Relaxed structures from a DFT study of these cases:
- a layer of atomic O on the Co/Si-terminated CoSi2(110) surface; 4.9 O atoms/nm²
- subsurface interstitial O under the Co/Si-terminated CoSi2(110) surface
- inward diffusion of O at the Co/Si-terminated CoSi2(110) surface
- outward diffusion of O at the Co/Si-terminated CoSi2(110) surface
- the transition state for diffusion of O into the Co/Si-terminated CoSi2(110) surface

They can include metastable forms, forms that only their symmetry keeps from distorting, and reference structures, such as a clean host or a free molecule. Many lattices were held, and may come from another functional. Learned potentials proposed many of the starting structures, and made any amorphous part.

A slab (24 Co, 4 O and 48 Si atoms), relaxed in rev-vdW-DF2 with the first 24 atoms held:
76
Lattice="9.2596 0 0 -3.0865 8.73 0 0 0 23" pbc="T T F"
Si 0.772 1.091 5.5
Co 3.086 1.091 5.5
Si 5.401 1.091 5.5
Co 0 3.274 5.5
Si 2.315 3.274 5.5
Si 6.945 3.274 5.5
Si -0.772 5.456 5.5
Si 3.858 5.456 5.5
Co 6.173 5.456 5.5
Si 0.772 7.639 5.5
Co 3.086 7.639 5.5
Si 5.402 7.639 5.5
Co 0 0 7.39
Si 2.315 0 7.39
Si 6.945 0 7.39
Si -0.772 2.183 7.39
Si 3.858 2.183 7.39
Co 6.173 2.183 7.39
Si 0.772 4.365 7.39
Co 3.087 4.365 7.39
Si 5.401 4.365 7.39
Si -2.315 6.548 7.39
Co 0 6.548 7.39
Si 2.315 6.548 7.39
Si 0.774 1.092 9.284
Co 3.087 1.09 9.279
Si 5.401 1.089 9.284
Co 0.001 3.273 9.279
Si 2.315 3.271 9.284
Si 6.947 3.275 9.284
Si -0.772 5.454 9.284
Si 3.86 5.457 9.284
Co 6.174 5.455 9.279
Si 0.774 7.64 9.284
Co 3.087 7.638 9.279
Si 5.401 7.636 9.284
Si 6.954 0.009 11.163
Si 3.868 2.192 11.163
Co 6.175 2.181 11.183
Si 8.482 2.17 11.163
Si 0.781 4.374 11.163
Co 3.088 4.364 11.183
Si 5.395 4.353 11.163
Co 0.002 6.546 11.183
Si 2.309 6.535 11.163
Si -2.306 6.557 11.163
Co -3.085 8.729 11.183
Si -0.778 8.718 11.163
Co 3.089 1.09 13.01
Co 0.003 3.272 13.01
Co 6.176 5.455 13.01
Co 3.089 7.637 13.01
Si 0.786 1.106 13.092
Si 5.392 1.073 13.092
Si 2.306 3.255 13.092
Si 6.959 3.289 13.092
Si -0.781 5.438 13.092
Si 3.873 5.471 13.092
Si 5.392 7.62 13.092
Si 0.786 7.654 13.092
Co 6.176 2.181 14.875
Co 3.089 4.363 14.876
Co 0.003 6.546 14.875
Co -3.084 8.729 14.876
Si 2.322 0.005 14.968
Si -0.765 2.188 14.968
Si 3.856 2.174 14.968
Si 0.769 4.357 14.968
Si 5.408 4.37 14.968
Si 6.942 6.539 14.968
Si 2.322 6.553 14.968
Si 3.856 8.722 14.968
O 3.088 1.09 16.034
O 0.003 3.271 16.034
O 6.175 5.455 16.034
O 3.09 7.636 16.034

A slab (24 Co, 4 O and 48 Si atoms), relaxed in rev-vdW-DF2 with the first 24 atoms held:
76
Lattice="9.2596 0 0 -3.0865 8.73 0 0 0 23" pbc="T T F"
Si 0.772 1.091 5.5
Co 3.086 1.091 5.5
Si 5.401 1.091 5.5
Co 0 3.274 5.5
Si 2.315 3.274 5.5
Si 6.945 3.274 5.5
Si -0.772 5.456 5.5
Si 3.858 5.456 5.5
Co 6.173 5.456 5.5
Si 0.772 7.639 5.5
Co 3.086 7.639 5.5
Si 5.402 7.639 5.5
Co 0 0 7.39
Si 2.315 0 7.39
Si 6.945 0 7.39
Si -0.772 2.183 7.39
Si 3.858 2.183 7.39
Co 6.173 2.183 7.39
Si 0.772 4.365 7.39
Co 3.087 4.365 7.39
Si 5.401 4.365 7.39
Si -2.315 6.548 7.39
Co 0 6.548 7.39
Si 2.315 6.548 7.39
Si 0.767 1.088 9.298
Co 3.088 1.097 9.284
Si 5.404 1.099 9.296
Co -0.004 3.263 9.291
Si 2.315 3.267 9.27
Si 6.942 3.265 9.297
Si -0.786 5.442 9.257
Si 3.855 5.455 9.278
Co 6.164 5.455 9.266
Si 0.777 7.648 9.262
Si 5.4 7.649 9.303
Co 3.091 7.651 9.297
Si 2.302 0.002 11.15
Si 5.393 4.337 11.138
Co -0.001 6.538 11.125
Si 6.93 6.561 11.14
Co 9.25 0.021 11.228
Si 3.859 2.146 11.211
Si -0.744 2.22 11.236
Co 6.194 2.162 11.217
Co 3.086 4.339 11.168
Si 0.782 4.379 11.155
Si 2.326 6.521 11.167
Si 3.854 8.703 11.222
Co 6.147 5.439 12.988
Si -0.839 5.548 13.038
Si 0.787 7.632 12.966
Co 3.052 1.006 13.075
Si 5.402 1.031 13.089
Si 0.765 1.172 13.104
Si 2.358 3.234 13.063
Si 7.021 3.293 13.098
Co 0.076 3.425 13.121
Si 3.865 5.428 13.077
Co 3.053 7.556 13.115
Si 5.376 7.636 13.128
Co 6.256 2.109 14.837
Si 5.396 4.249 14.847
Co -0.382 7.051 14.805
Si 3.976 2.179 14.946
Co 3.136 4.265 14.882
Co 0.181 0.01 14.953
Si -0.69 2.215 15.018
Si 6.71 6.465 14.986
Si 3.988 8.686 15.018
Si 0.275 4.769 15.126
Si 1.906 6.984 15.165
Si 2.372 0.485 15.355
O 1.8 5.333 15.757
O 5.981 5.337 16.021
O -0.22 3.492 16.092
O 3.054 7.747 16.12

A slab (24 Co, 4 O and 48 Si atoms), relaxed in rev-vdW-DF2 with the first 24 atoms held:
76
Lattice="9.2596 0 0 -3.0865 8.73 0 0 0 23" pbc="T T F"
Si 0.772 1.091 5.5
Co 3.086 1.091 5.5
Si 5.401 1.091 5.5
Co 0 3.274 5.5
Si 2.315 3.274 5.5
Si 6.945 3.274 5.5
Si -0.772 5.456 5.5
Si 3.858 5.456 5.5
Co 6.173 5.456 5.5
Si 0.772 7.639 5.5
Co 3.086 7.639 5.5
Si 5.402 7.639 5.5
Co 0 0 7.39
Si 2.315 0 7.39
Si 6.945 0 7.39
Si -0.772 2.183 7.39
Si 3.858 2.183 7.39
Co 6.173 2.183 7.39
Si 0.772 4.365 7.39
Co 3.087 4.365 7.39
Si 5.401 4.365 7.39
Si -2.315 6.548 7.39
Co 0 6.548 7.39
Si 2.315 6.548 7.39
Co 6.161 5.465 9.222
Si 0.759 1.072 9.297
Si 5.402 1.116 9.31
Co -0.001 3.275 9.278
Si 2.329 3.292 9.297
Si 6.939 3.264 9.268
Si -0.764 5.465 9.268
Si 3.845 5.485 9.271
Si 0.749 7.63 9.31
Si 5.37 7.642 9.271
Co 3.057 7.66 9.324
Co 3.087 1.091 9.356
Si 8.462 2.126 11.104
Si 0.817 4.409 11.104
Si 5.415 4.376 11.056
Si 6.939 6.532 11.056
Si 6.886 0.011 11.245
Co 6.144 2.226 11.243
Co 3.127 4.438 11.2
Co -0.05 6.561 11.243
Si 2.285 6.599 11.245
Co 6.118 8.667 11.2
Si 2.282 0.045 11.251
Si 3.804 2.199 11.251
Co -0.056 3.314 12.925
Co 6.682 5.097 12.883
Si 0.664 1.173 12.976
Si 2.202 3.348 12.976
Si 5.236 1.149 13.104
Si 4.272 5.02 13.121
Si 5.951 7.394 13.121
Si 0.662 7.776 13.104
Co 2.852 7.805 13.184
Co 2.908 1.218 13.299
Si 7.049 2.909 13.282
Si -0.393 5.48 13.282
O 4.402 6.709 13.351
Co 3.303 3.979 14.803
Co -2.65 8.655 14.803
Co 6.354 1.703 14.982
Si -0.591 2.022 15.017
Si 5.672 4.06 14.976
Si 0.984 4.249 15.017
Si -1.937 6.395 14.976
Co 0.513 6.537 14.982
Si 4.13 1.887 15.292
Si 2.702 6.097 15.348
Si 4.412 8.515 15.348
Si -0.402 8.573 15.292
O 6.46 5.254 15.898
O 0.173 3.152 16.013
O 3.801 7.134 16.103

A slab (24 Co, 4 O and 48 Si atoms), relaxed in rev-vdW-DF2 with the first 24 atoms held:
76
Lattice="9.2596 0 0 -3.0865 8.73 0 0 0 23" pbc="T T F"
Si 0.772 1.091 5.5
Co 3.086 1.091 5.5
Si 5.401 1.091 5.5
Co 0 3.274 5.5
Si 2.315 3.274 5.5
Si 6.945 3.274 5.5
Si -0.772 5.456 5.5
Si 3.858 5.456 5.5
Co 6.173 5.456 5.5
Si 0.772 7.639 5.5
Co 3.086 7.639 5.5
Si 5.402 7.639 5.5
Co 0 0 7.39
Si 2.315 0 7.39
Si 6.945 0 7.39
Si -0.772 2.183 7.39
Si 3.858 2.183 7.39
Co 6.173 2.183 7.39
Si 0.772 4.365 7.39
Co 3.087 4.365 7.39
Si 5.401 4.365 7.39
Si -2.315 6.548 7.39
Co 0 6.548 7.39
Si 2.315 6.548 7.39
Si -0.807 5.403 9.21
Si 3.866 5.499 9.243
Si 0.752 1.092 9.278
Co 3.092 1.098 9.349
Si 5.409 1.123 9.319
Co -0.018 3.237 9.267
Si 2.309 3.266 9.253
Si 6.919 3.251 9.317
Co 6.161 5.46 9.272
Si 0.774 7.614 9.286
Co 3.084 7.679 9.307
Si 5.403 7.66 9.319
Si -0.853 8.593 11.005
Si 0.809 4.326 11.081
Co 3.104 4.421 11.106
Co -0.039 6.39 11.105
Si 8.464 2.189 11.186
Si 3.863 2.266 11.216
Si 5.404 4.366 11.164
Si 6.913 6.532 11.18
Si 2.303 6.558 11.156
Si 3.851 8.717 11.235
Co 0.019 0.028 11.256
Co 6.15 2.171 11.294
O 0.07 8.718 12.449
Si 2.224 3.412 12.935
Co -0.017 3.396 13.001
Co 6.169 5.426 13.048
Si 0.755 1.207 13.119
Si -0.823 5.511 13.147
Si 3.89 5.456 13.066
Si 0.878 7.36 13.084
Co 3.061 7.604 13.135
Si 5.397 7.612 13.136
Si 6.976 3.256 13.22
Si 5.537 1.117 13.286
Co 3.174 1.538 13.543
Co 3.192 4.114 14.767
Co 9.19 0.125 14.931
Si 0.859 4.483 14.908
Co 0.039 6.64 14.941
Si -0.528 2.349 15.012
Si 5.513 4.344 14.992
Si 6.919 6.609 14.973
Co 6.53 1.986 15.134
Si 2.453 6.298 15.063
Si 3.848 8.487 15.139
Si -0.907 8.712 15.11
Si 4.323 2.191 15.358
O 6.247 5.455 16.046
O 0.257 3.418 16.071
O 3.207 7.312 16.184

A slab (24 Co, 4 O and 48 Si atoms), relaxed in rev-vdW-DF2 with the first 24 atoms held:
76
Lattice="9.2596 0 0 -3.0865 8.73 0 0 0 23" pbc="T T F"
Si 0.772 1.091 5.5
Co 3.086 1.091 5.5
Si 5.401 1.091 5.5
Co 0 3.274 5.5
Si 2.315 3.274 5.5
Si 6.945 3.274 5.5
Si -0.772 5.456 5.5
Si 3.858 5.456 5.5
Co 6.173 5.456 5.5
Si 0.772 7.639 5.5
Co 3.086 7.639 5.5
Si 5.402 7.639 5.5
Co 0 0 7.39
Si 2.315 0 7.39
Si 6.945 0 7.39
Si -0.772 2.183 7.39
Si 3.858 2.183 7.39
Co 6.173 2.183 7.39
Si 0.772 4.365 7.39
Co 3.087 4.365 7.39
Si 5.401 4.365 7.39
Si -2.315 6.548 7.39
Co 0 6.548 7.39
Si 2.315 6.548 7.39
Si 0.777 1.081 9.283
Co 3.102 1.081 9.296
Si 5.413 1.115 9.303
Co 0.015 3.263 9.284
Si 2.327 3.272 9.283
Si 6.953 3.28 9.283
Si -0.775 5.446 9.283
Si 3.852 5.465 9.279
Co 6.167 5.461 9.27
Si 0.753 7.62 9.303
Si 5.392 7.641 9.279
Co 3.063 7.655 9.297
Si 6.994 0.03 11.144
Si 2.303 6.491 11.144
Si -0.754 2.187 11.181
Si 3.866 2.232 11.153
Co 6.202 2.221 11.206
Si 0.773 4.347 11.181
Co 3.092 4.371 11.178
Si 5.405 4.386 11.17
Co -0.027 6.508 11.206
Si 6.925 6.536 11.17
Si -0.816 8.706 11.152
Co 6.169 8.722 11.178
O 1.545 8.729 12.824
Co 3.018 1.139 13.026
Co 6.167 5.46 13.049
Co 3.157 7.589 13.016
Si 0.762 1.099 13.094
Si 5.601 1.335 13.132
Co 0.014 3.264 13.07
Si 2.304 3.279 13.093
Si 3.869 5.449 13.134
Si 0.6 7.375 13.131
Si 5.412 7.63 13.134
Si 7 3.345 13.177
Si -0.82 5.38 13.177
Co 0.03 0.04 14.932
Co 3.058 4.323 14.931
Si -0.763 2.202 15.037
Si 3.863 2.201 14.98
Co 6.162 2.166 14.991
Si 0.756 4.351 15.037
Si 5.393 4.395 15
Si 2.34 6.519 15.016
Si 6.912 6.544 15.001
Co 0.01 6.563 14.99
Si -0.789 8.72 14.982
Si 3.894 8.713 15.018
O -0.046 3.306 16.108
O 6.138 5.479 16.08
O 3.134 7.603 16.057

A slab (24 Co, 4 O and 48 Si atoms), relaxed in rev-vdW-DF2 with the first 24 atoms held:
76
Lattice="9.2596 0 0 -3.0865 8.73 0 0 0 23" pbc="T T F"
Si 0.772 1.091 5.5
Co 3.086 1.091 5.5
Si 5.401 1.091 5.5
Co 0 3.274 5.5
Si 2.315 3.274 5.5
Si 6.945 3.274 5.5
Si -0.772 5.456 5.5
Si 3.858 5.456 5.5
Co 6.173 5.456 5.5
Si 0.772 7.639 5.5
Co 3.086 7.639 5.5
Si 5.402 7.639 5.5
Co 0 0 7.39
Si 2.315 0 7.39
Si 6.945 0 7.39
Si -0.772 2.183 7.39
Si 3.858 2.183 7.39
Co 6.173 2.183 7.39
Si 0.772 4.365 7.39
Co 3.087 4.365 7.39
Si 5.401 4.365 7.39
Si -2.315 6.548 7.39
Co 0 6.548 7.39
Si 2.315 6.548 7.39
Si 3.871 5.512 9.242
Co 6.184 5.455 9.248
Si 0.749 1.057 9.33
Si 5.399 1.117 9.269
Co -0.008 3.23 9.308
Si 6.934 3.25 9.33
Si 2.309 3.281 9.254
Si -0.782 5.407 9.259
Si 0.76 7.638 9.261
Co 3.08 7.701 9.252
Si 5.398 7.653 9.309
Co 3.066 1.079 9.36
Si 5.403 4.36 11.133
Co 3.072 4.549 11.071
Co -0.078 6.539 11.116
Si 2.262 6.585 11.079
Si 8.474 2.186 11.231
Si 0.728 4.389 11.188
Si 6.888 6.52 11.169
Si 3.837 8.703 11.198
Si 3.926 1.787 11.31
Co 6.131 2.148 11.259
Si -0.831 8.686 11.3
Co 6.144 8.722 11.28
O 2.973 2.944 12.048
Co 6.134 5.438 13.04
Si 0.803 7.461 12.964
Co 3.034 7.536 13.033
Co 0.02 3.28 13.127
Si -0.835 5.414 13.071
Si 0.663 1.005 13.241
Si 5.362 0.987 13.17
Si 6.943 3.26 13.152
Si 3.841 5.411 13.177
Si 5.315 7.602 13.199
Si 2.189 2.91 13.547
Co 2.986 0.653 13.597
Co -0.125 6.713 14.793
Si 2.202 6.402 14.926
Co 6.247 2.02 14.966
Co 3.071 4.267 14.984
Si 5.418 4.264 14.952
Si 6.786 6.526 14.986
Co 8.895 0.154 15.086
Si 3.983 2.129 15.141
Si -0.766 2.383 15.126
Si 0.663 4.533 15.051
Si 3.599 8.522 15.059
Si -1.267 8.637 15.369
O 6.082 5.398 16.047
O 2.822 7.44 16.108
O -0.13 3.553 16.18

A slab (24 Co, 4 O and 48 Si atoms), relaxed in rev-vdW-DF2 with the first 24 atoms held:
76
Lattice="9.2596 0 0 -3.0865 8.73 0 0 0 23" pbc="T T F"
Si 0.772 1.091 5.5
Co 3.086 1.091 5.5
Si 5.401 1.091 5.5
Co 0 3.274 5.5
Si 2.315 3.274 5.5
Si 6.945 3.274 5.5
Si -0.772 5.456 5.5
Si 3.858 5.456 5.5
Co 6.173 5.456 5.5
Si 0.772 7.639 5.5
Co 3.086 7.639 5.5
Si 5.402 7.639 5.5
Co 0 0 7.39
Si 2.315 0 7.39
Si 6.945 0 7.39
Si -0.772 2.183 7.39
Si 3.858 2.183 7.39
Co 6.173 2.183 7.39
Si 0.772 4.365 7.39
Co 3.087 4.365 7.39
Si 5.401 4.365 7.39
Si -2.315 6.548 7.39
Co 0 6.548 7.39
Si 2.315 6.548 7.39
Co 3.086 1.091 9.181
Si 0.75 1.09 9.289
Si 5.423 1.093 9.289
Co 0.002 3.272 9.315
Si 2.309 3.295 9.289
Si 6.944 3.265 9.309
Si -0.763 5.46 9.309
Si 3.85 5.453 9.309
Co 6.173 5.456 9.281
Si 0.777 7.617 9.289
Co 3.084 7.641 9.315
Si 5.402 7.648 9.309
Si 3.978 2.353 10.992
Si -0.892 8.56 10.991
Si 6.948 0.008 11.204
Si 8.484 2.174 11.205
Si 0.778 4.371 11.205
Co 3.095 4.363 11.25
Si 5.432 4.409 11.202
Si 2.308 6.542 11.205
Si 6.913 6.504 11.202
Co 6.168 2.19 11.25
Co -0.009 6.55 11.251
Co -3.081 8.722 11.25
O 3.087 1.091 11.69
Co 0.054 3.235 13.065
Co 6.173 5.456 13.068
Co 3.031 7.678 13.065
Si 0.732 1.043 13.218
Si 5.44 1.14 13.219
Si 2.346 3.328 13.218
Si 6.988 3.281 13.157
Si -0.764 5.413 13.157
Si 3.85 5.5 13.156
Si 0.739 7.587 13.219
Si 5.357 7.632 13.156
Co 3.086 1.094 13.619
Si 6.926 0 15.034
Si -0.756 2.183 15.034
Co 6.227 2.194 15.016
Si 0.775 4.348 15.034
Co 3.076 4.422 15.015
Si 5.426 4.403 14.977
Co 0.008 6.492 15.016
Si 6.917 6.511 14.976
Si 2.309 6.566 15.034
Co 6.117 8.72 15.014
Si 3.98 2.36 15.21
Si -0.896 8.556 15.207
O -0.019 3.286 16.096
O 6.172 5.457 16.093
O 3.102 7.629 16.096

A slab (24 Co, 4 O and 48 Si atoms), relaxed in rev-vdW-DF2 with the first 24 atoms held:
76
Lattice="9.2596 0 0 -3.0865 8.73 0 0 0 23" pbc="T T F"
Si 0.772 1.091 5.5
Co 3.086 1.091 5.5
Si 5.401 1.091 5.5
Co 0 3.274 5.5
Si 2.315 3.274 5.5
Si 6.945 3.274 5.5
Si -0.772 5.456 5.5
Si 3.858 5.456 5.5
Co 6.173 5.456 5.5
Si 0.772 7.639 5.5
Co 3.086 7.639 5.5
Si 5.402 7.639 5.5
Co 0 0 7.39
Si 2.315 0 7.39
Si 6.945 0 7.39
Si -0.772 2.183 7.39
Si 3.858 2.183 7.39
Co 6.173 2.183 7.39
Si 0.772 4.365 7.39
Co 3.087 4.365 7.39
Si 5.401 4.365 7.39
Si -2.315 6.548 7.39
Co 0 6.548 7.39
Si 2.315 6.548 7.39
Co 3.088 1.09 9.127
Si 0.74 1.068 9.296
Si 5.435 1.114 9.297
Co 0.001 3.273 9.314
Si 2.326 3.311 9.297
Si 6.944 3.259 9.326
Si 3.846 5.449 9.325
Si -0.758 5.462 9.325
Co 6.174 5.455 9.274
Si 0.761 7.599 9.297
Co 3.086 7.639 9.315
Si 5.404 7.652 9.325
O 3.09 1.088 10.996
Si 6.955 0.001 11.212
Si 8.479 2.179 11.21
Si 0.772 4.375 11.21
Si 5.426 4.397 11.182
Si 2.317 6.536 11.212
Si 6.922 6.513 11.182
Co 6.156 2.185 11.268
Co 3.097 4.348 11.265
Co -0.008 6.562 11.267
Co -3.068 8.725 11.265
Si 3.969 2.335 11.682
Si -0.88 8.574 11.682
Co 0.015 3.264 13.079
Co 6.174 5.455 13.067
Co 3.073 7.648 13.083
Si 0.748 1.112 13.226
Si 5.422 1.07 13.234
Si 2.289 3.287 13.227
Si 6.967 3.277 13.18
Si -0.767 5.434 13.18
Si 3.856 5.476 13.179
Si 0.799 7.626 13.232
Si 5.381 7.634 13.178
Co 3.082 1.091 13.691
Co 9.232 0.041 15.014
Co 6.211 2.139 15.019
Co 3.042 4.376 15.014
Si 5.425 4.391 14.994
Co 0.053 6.528 15.018
Si 6.927 6.518 14.993
Si -0.772 2.214 15.054
Si 0.745 4.357 15.054
Si 2.35 6.549 15.057
Si 3.867 8.695 15.058
Si 4.008 2.38 15.315
Si -0.911 8.524 15.318
O -0.05 3.311 16.13
O 6.177 5.455 16.092
O 3.148 7.593 16.132

A slab (24 Co, 4 O and 48 Si atoms), relaxed in rev-vdW-DF2 with the first 24 atoms held:
76
Lattice="9.2596 0 0 -3.0865 8.73 0 0 0 23" pbc="T T F"
Si 0.772 1.091 5.5
Co 3.086 1.091 5.5
Si 5.401 1.091 5.5
Co 0 3.274 5.5
Si 2.315 3.274 5.5
Si 6.945 3.274 5.5
Si -0.772 5.456 5.5
Si 3.858 5.456 5.5
Co 6.173 5.456 5.5
Si 0.772 7.639 5.5
Co 3.086 7.639 5.5
Si 5.402 7.639 5.5
Co 0 0 7.39
Si 2.315 0 7.39
Si 6.945 0 7.39
Si -0.772 2.183 7.39
Si 3.858 2.183 7.39
Co 6.173 2.183 7.39
Si 0.772 4.365 7.39
Co 3.087 4.365 7.39
Si 5.401 4.365 7.39
Si -2.315 6.548 7.39
Co 0 6.548 7.39
Si 2.315 6.548 7.39
Si 0.768 1.078 9.286
Co 3.085 1.097 9.267
Si 5.41 1.109 9.308
Co 0.008 3.256 9.278
Si 2.32 3.291 9.287
Si 6.942 3.257 9.304
Si -0.784 5.429 9.261
Co 6.163 5.445 9.27
Si 3.854 5.459 9.289
Si 5.392 7.631 9.274
Si 0.778 7.65 9.268
Co 3.084 7.652 9.321
Si 3.854 2.203 11.134
Co 0.007 6.523 11.121
Si -2.297 6.56 11.122
Si -0.803 8.714 11.128
Si -0.771 2.179 11.172
Si 0.792 4.364 11.157
Co 3.111 4.387 11.206
Si 5.43 4.379 11.19
Si 2.332 6.552 11.225
Co 6.126 8.718 11.183
Co 6.19 2.18 11.255
Si 3.819 8.705 11.265
Si 0.783 1.12 13.049
Co 3.087 1.075 12.966
Co 0.003 3.279 13.024
Co 6.235 5.532 13.023
Si 0.721 7.661 12.954
Si 5.315 1.175 13.08
Si 2.314 3.248 13.069
Si -0.733 5.444 13.076
Si 3.913 5.452 13.126
Si 5.396 7.643 13.108
Si 6.945 3.335 13.159
Co 3.004 7.568 13.195
O 5.982 0.436 14.604
Co 0.195 6.58 14.794
Co 0.042 0.092 14.895
Co 3.312 4.156 14.916
Si 0.889 4.311 14.944
Si -2.158 6.661 14.91
Si 8.384 2.286 15.028
Co 5.855 2.449 14.974
Si 5.561 4.617 15.036
Si -0.753 8.695 14.979
Si 3.563 1.975 15.062
Si 2.468 6.237 15.147
Si 4.174 8.31 15.33
O -0.014 3.373 16.03
O 6.38 5.666 16.082
O 3.361 7.191 16.255

A slab (24 Co, 4 O and 48 Si atoms), relaxed in rev-vdW-DF2 with the first 24 atoms held:
76
Lattice="9.2596 0 0 -3.0865 8.73 0 0 0 23" pbc="T T F"
Si 0.772 1.091 5.5
Co 3.086 1.091 5.5
Si 5.401 1.091 5.5
Co 0 3.274 5.5
Si 2.315 3.274 5.5
Si 6.945 3.274 5.5
Si -0.772 5.456 5.5
Si 3.858 5.456 5.5
Co 6.173 5.456 5.5
Si 0.772 7.639 5.5
Co 3.086 7.639 5.5
Si 5.402 7.639 5.5
Co 0 0 7.39
Si 2.315 0 7.39
Si 6.945 0 7.39
Si -0.772 2.183 7.39
Si 3.858 2.183 7.39
Co 6.173 2.183 7.39
Si 0.772 4.365 7.39
Co 3.087 4.365 7.39
Si 5.401 4.365 7.39
Si -2.315 6.548 7.39
Co 0 6.548 7.39
Si 2.315 6.548 7.39
Si 6.968 3.307 9.222
Si -0.797 5.423 9.224
Co 6.12 5.493 9.227
Si 0.769 1.055 9.315
Co 3.109 1.072 9.314
Si 5.443 1.154 9.317
Co 0.025 3.256 9.283
Si 2.347 3.287 9.313
Si 3.81 5.481 9.297
Si 0.724 7.575 9.321
Si 5.36 7.674 9.295
Co 3.037 7.671 9.355
Si 3.913 2.225 11.141
Si 5.382 4.43 11.097
Si 6.872 6.548 11.094
Si -0.795 8.659 11.142
Si 6.903 0.072 11.229
Si -0.68 2.156 11.194
Co 6.285 2.364 11.187
Si 0.828 4.283 11.195
Co -0.139 6.375 11.195
Si 2.228 6.56 11.228
Co 3.108 4.415 11.26
Co 6.129 8.693 11.26
Co 6.511 5.226 12.946
Co 3.278 0.955 12.961
Si 5.482 1.344 13.007
Si 0.559 7.478 13.01
Si 0.969 0.992 13.135
Co 0.22 3.116 13.097
Si 2.476 3.121 13.141
Si 7.218 3.1 13.245
Si 4.125 5.12 13.184
Si 5.803 7.503 13.186
Co 2.685 7.922 13.152
Si -0.511 5.253 13.253
O 4.226 6.831 13.314
Co 6.308 1.924 14.945
Co 0.299 6.505 14.948
Co 3.301 4.151 14.967
Si 5.646 4.178 14.978
Si -2.046 6.389 14.977
Co -2.814 8.611 14.96
Si 3.982 1.955 15.07
Si -0.569 2.054 15.078
Si 0.972 4.215 15.077
Si -0.516 8.686 15.073
Si 2.516 6.246 15.334
Si 4.209 8.655 15.328
O 6.404 5.302 15.995
O 0.115 3.196 16.128
O 3.494 7.361 16.13

A slab (24 Co, 4 O and 48 Si atoms), relaxed in rev-vdW-DF2 with the first 24 atoms held:
76
Lattice="9.2596 0 0 -3.0865 8.73 0 0 0 23" pbc="T T F"
Si 0.772 1.091 5.5
Co 3.086 1.091 5.5
Si 5.401 1.091 5.5
Co 0 3.274 5.5
Si 2.315 3.274 5.5
Si 6.945 3.274 5.5
Si -0.772 5.456 5.5
Si 3.858 5.456 5.5
Co 6.173 5.456 5.5
Si 0.772 7.639 5.5
Co 3.086 7.639 5.5
Si 5.402 7.639 5.5
Co 0 0 7.39
Si 2.315 0 7.39
Si 6.945 0 7.39
Si -0.772 2.183 7.39
Si 3.858 2.183 7.39
Co 6.173 2.183 7.39
Si 0.772 4.365 7.39
Co 3.087 4.365 7.39
Si 5.401 4.365 7.39
Si -2.315 6.548 7.39
Co 0 6.548 7.39
Si 2.315 6.548 7.39
Si 0.785 1.109 9.262
Co 3.097 1.098 9.27
Si 5.408 1.096 9.292
Co 0.008 3.284 9.282
Si 2.33 3.291 9.307
Si 6.95 3.266 9.281
Si 3.848 5.447 9.306
Si -0.771 5.457 9.286
Co 6.174 5.453 9.264
Si 0.767 7.635 9.281
Co 3.076 7.635 9.314
Si 5.386 7.626 9.268
Co 9.24 0.008 11.121
Si -2.297 6.566 11.132
Si -0.785 8.702 11.123
Si 6.926 0.004 11.216
Si 3.85 2.186 11.167
Co 6.169 2.187 11.2
Si 8.478 2.186 11.16
Si 0.779 4.354 11.193
Si 5.427 4.371 11.154
Co 0.022 6.521 11.188
Si 2.337 6.563 11.237
Co 3.093 4.383 11.257
Co 3.072 1.032 12.967
Si 0.802 1.113 12.984
Co 6.196 5.523 13.023
Si 5.436 7.695 13.043
Si 5.371 1.114 13.106
Co 0.009 3.243 13.051
Si 2.331 3.227 13.136
Si 6.963 3.331 13.077
Si -0.746 5.436 13.127
Si 3.96 5.409 13.091
Si 0.767 7.648 13.064
Co 3.126 7.69 13.15
O 3.315 6.129 14.633
Co -0.026 0.189 14.808
Co 5.96 2.376 14.911
Co 0.037 6.601 14.917
Si -2.289 6.747 14.867
Si 2.276 0.026 15.04
Si 6.936 0.315 15.01
Si 3.708 1.941 15.028
Si 8.334 2.383 15.04
Co 3.308 4.102 14.973
Si 0.86 4.376 14.988
Si 5.658 4.56 15.032
Si 2.088 7.075 15.352
O -0.09 3.442 16.066
O 6.28 5.748 16.064
O 3.014 8.159 16.214

A slab (24 Co, 4 O and 48 Si atoms), relaxed in rev-vdW-DF2 with the first 24 atoms held:
76
Lattice="9.2596 0 0 -3.0865 8.73 0 0 0 23" pbc="T T F"
Si 0.772 1.091 5.5
Co 3.086 1.091 5.5
Si 5.401 1.091 5.5
Co 0 3.274 5.5
Si 2.315 3.274 5.5
Si 6.945 3.274 5.5
Si -0.772 5.456 5.5
Si 3.858 5.456 5.5
Co 6.173 5.456 5.5
Si 0.772 7.639 5.5
Co 3.086 7.639 5.5
Si 5.402 7.639 5.5
Co 0 0 7.39
Si 2.315 0 7.39
Si 6.945 0 7.39
Si -0.772 2.183 7.39
Si 3.858 2.183 7.39
Co 6.173 2.183 7.39
Si 0.772 4.365 7.39
Co 3.087 4.365 7.39
Si 5.401 4.365 7.39
Si -2.315 6.548 7.39
Co 0 6.548 7.39
Si 2.315 6.548 7.39
Si 3.83 5.478 9.243
Si 0.771 1.091 9.3
Co 3.078 1.086 9.267
Si 5.401 1.077 9.274
Co 0.006 3.28 9.309
Si 2.32 3.279 9.303
Si 6.959 3.263 9.254
Si -0.746 5.463 9.301
Co 6.194 5.453 9.295
Si 0.771 7.633 9.301
Co 3.086 7.631 9.287
Si 5.417 7.648 9.294
Si 5.292 4.493 11.048
Co 6.198 2.07 11.123
Si 3.859 2.176 11.13
Si 2.355 0.005 11.187
Si -0.711 2.161 11.23
Si 0.796 4.365 11.209
Co 3.117 4.382 11.208
Co 0.015 6.534 11.226
Si -2.285 6.586 11.17
Si 2.333 6.551 11.199
Co -3.045 8.723 11.209
Si 3.907 8.709 11.184
O 6.252 3.713 12.212
Co 3.172 1.115 13.017
Si 0.857 1.114 13.105
Co 0.071 3.287 13.112
Si 2.38 3.271 13.113
Co 6.256 5.537 13.113
Co 3.143 7.638 13.069
Si 0.847 7.674 13.115
Si 5.483 1.06 13.193
Si -0.656 5.498 13.218
Si 3.906 5.488 13.151
Si 5.462 7.662 13.173
Si 7.19 3.359 13.592
Co 3.171 4.323 14.938
Co 0.148 0.07 14.956
Si 2.432 0.082 15.014
Si 3.935 2.162 14.98
Si 0.867 4.423 15.038
Si 2.433 6.534 15.042
Si -2.24 6.594 15.017
Co 0.124 6.651 14.976
Si 3.978 8.693 15.031
Co 6.238 2.121 15.061
Si 5.469 4.431 15.112
Si -0.592 2.184 15.196
O 6.253 5.55 16.127
O 3.299 7.551 16.092
O 0.107 3.396 16.162
